With r2SCAN+rVV10, we obtain for the (10-2) face of paraelectric Sn2P2S6 a surface energy of 0.28 J/m².
With r2SCAN+rVV10, we obtain for the (101) surface of Ag2HgGeTe4 (I-4) a surface energy of 0.34 J/m².
Calculations on the (111) face of C16 Zr2Ni (I4/mcm, tetragonal) (spin polarization neglected) with r2SCAN yield a surface energy of 1.97 J/m².
With r2SCAN+rVV10, we obtain for the (310) surface of Mg3CdSe4 (P-43m) (remark: perhaps lowered by a distortion) a surface energy of 0.77 J/m².
Calculations on the (112) surface of Ti5GeSi2 (I4/mcm) with r2SCAN yield a surface energy of 2.06 J/m².
With r2SCAN, we obtain for the (100) face of tetragonal K2AlHF4 (P4/mmm, tetragonal) (remark: may be polar) a surface energy of 1.26 J/m².
With r2SCAN, we obtain for the (114) surface of ScTi2Al5 (I4/mmm) a surface energy of 1.57 J/m².
With r2SCAN+rVV10, we obtain for the (210) face of cubic Ba3BiO (Pm-3m, cubic) (remark: perhaps lowered by a distortion) a surface energy of 0.52 J/m².
Calculations on the (110) face of monoclinic La3Si2O (C2/c, monoclinic) with r2SCAN yield a surface energy of 0.75 J/m².
Calculations on the (100) surface of LiSn4Se5 (I4/m) with r2SCAN+rVV10 yield a surface energy of 0.38 J/m².
Calculations on the (131) face of monoclinic Ti6N5 (C2/m, monoclinic) with PBEsol yield a surface energy of 1.71 J/m².
Calculations on the (11-2) surface of Sr2La2MgTi3O12 (P1) with r2SCAN yield a surface energy of 1.26 J/m².
Calculations on the (001) face of tetragonal CaMn2Ge2 (I4/mmm, tetragonal) with r2SCAN yield a surface energy of 1.18 J/m².
With r2SCAN, we obtain for the (10-14) face of 6H-Ba3SrTa2O9 a surface energy of 0.84 J/m².
With r2SCAN, we obtain for the (101) surface of Tl2TiO3 (Pnma) a surface energy of 0.20 J/m².
With r2SCAN+rVV10, we obtain for the (210) face of antiperovskite Mg3SbN a surface energy of 1.28 J/m².
Calculations on the (114) face of tetragonal BaZnSbF (P4/nmm, tetragonal) with r2SCAN yield a surface energy of 0.52 J/m².
With r2SCAN, we obtain for the (411) surface of Sc12Co6Al (Im-3) a surface energy of 1.58 J/m².
Calculations on the (221) face of cubic La3GdO (Pm-3m, cubic) with r2SCAN+rVV10 yield a surface energy of 1.07 J/m².
Calculations on the (100) face of tetragonal Zr6Pb2O (P4/mnc, tetragonal) with r2SCAN yield a surface energy of 1.41 J/m².
Calculations on the (10-2) face of monoclinic BiTeSe3 (P21/m, monoclinic) with r2SCAN+rVV10 (remark: perhaps lowered by a distortion) yield a surface energy of 0.15 J/m².
Calculations on the (10-12) face of alpha-quartz-type BPO4 with r2SCAN yield a surface energy of 1.10 J/m².
Calculations on the (21-30) face of hexagonal LuCo3Be2 (P6/mmm, hexagonal) with r2SCAN yield a surface energy of 2.37 J/m².
Calculations on the (105) surface of Ca5Au3 (I4/mcm) with r2SCAN+rVV10 (remark: perhaps lowered by a distortion) yield a surface energy of 0.79 J/m².
Calculations on the (110) face of orthorhombic MgF2 (Pbcn, orthorhombic) with r2SCAN yield a surface energy of 0.81 J/m².
With r2SCAN, we obtain for the (110) face of antiperovskite Sc3InC (Pm-3m, cubic) a surface energy of 1.88 J/m².
Calculations on the (111) face of cubic PdSbAs (P213, cubic) with r2SCAN yield a surface energy of 0.96 J/m².
With r2SCAN+rVV10, we obtain for the (111) face of tetragonal CuCd2InS4 (I-42m, tetragonal) (remark: may be polar) a surface energy of 0.79 J/m².
Calculations on the (001) surface of BaCr2(P2O7)2 (P-1) with r2SCAN+U yield a surface energy of 0.81 J/m².
Calculations on the (01-12) face of trigonal Sc3Cu2Ga (P-3m1, trigonal) with r2SCAN yield a surface energy of 1.49 J/m².
With r2SCAN, we obtain for the (11-1) face of triclinic ordered Hf0.25Zr0.75O2 (P1, triclinic) a surface energy of 1.37 J/m².
Calculations on the (301) face of tetragonal Cd2SiS4 (I-42m, tetragonal) with r2SCAN yield a surface energy of 0.38 J/m².